First-principles data

Task: estimate the HSE result for Ca on Hf's site next to a vacancy of O in monoclinic HfO2 (P21/c) (charge +1, spin 1/2, on the O site with 3 Hf at a mean 2.08 Å, about C1 symmetry, nucleus: O with 2 Hf at 2.12 to 2.23 Å and 1 Ca at 2.26 Å, with the most spin) (remark: this charge is never the stable one).
Answer: ¹⁷O A_iso -44.9 MHz, anisotropic ¹⁷O hyperfine coupling constant b (A∥ = a + 2b) -123 MHz, CQ(¹⁷O) -14.5 MHz, electric field gradient asymmetry parameter 0.07, Voronoi atomic spin population ρ 0.826 electrons and net s-electron spin within the atom's projector augmented-wave sphere 0.012 electrons

Task: estimate the r²SCAN on HSE06 geometries result for a Ta_Al center in corundum (Al₂O₃) (charge +1, spin 1/2, about C1 symmetry, nucleus: O with 3 Al at 1.85 to 1.99 Å and 1 Ta at 2.01 Å, 2.01 Å from the atom with the most spin) (remark: in a test radical the isotropic part was over 25% off the all-electron value).
Answer: ¹⁷O A_iso -6.05 MHz and anisotropic ¹⁷O hyperfine coupling constant b (A∥ = a + 2b) -7.46 MHz

Task: estimate the DD-PBE0 on HSE06 geometries result for Ca on Ga's site next to a vacancy of Ga in β-Ga2O3 (C2/m) (charge -1, spin 1/2, on the Ga site with 4 O at a mean 1.84 Å and the Ga site with 6 O at a mean 2.00 Å, about C1 symmetry, nucleus: O with 3 Ga at 1.83 to 1.95 Å, 2.56 Å from the atom with the most spin).
Answer: ¹⁷O A_iso -4.20 MHz, anisotropic ¹⁷O hyperfine coupling constant b (A∥ = a + 2b) -2.27 MHz, CQ(¹⁷O) 6.98 MHz and Voronoi atomic spin population ρ 0.011 electrons

Q: What does r²SCAN on HSE06 geometries give for the (Fᵢ–N_O) defect complex in monoclinic ZrO₂ (P2₁/c, No. 14) (charge -1, spin 1/2, on the O site with 3 Zr at a mean 2.09 Å, about C1 symmetry, nucleus: O with 4 Zr at 2.13 to 2.33 Å, 2.67 Å from the atom with the most spin) (remark: this charge is never the stable one; in a test radical the isotropic part was over 25% off the all-electron value)?
A: The ¹⁷O A_iso is -14.3 MHz and the anisotropic ¹⁷O hyperfine coupling constant b (A∥ = a + 2b) is -4.18 MHz.